Calculated properties

At the RPBE//rev-vdW-DF2 level, the surface reaction Ru(C₆H₆)(chd)(ads) → Ru(C₆H₆)(ads) + chd(ads) on Ru(10-15) (chd: 1,3-cyclohexadiene) (remark: the barrier may be too low, as DFT didn't follow the whole path; DFT didn't follow the whole path) shows a barrier height from the adsorbed reactant to the transition state of 0.39 eV and a transition-state energy relative to the gas-phase reactant of -0.64 eV.

According to RPBE//rev-vdW-DF2, CH₃NHCH* → CH₃NHC* + H* on Mo(110) has a barrier height from the adsorbed reactant to the transition state of 0.36 eV.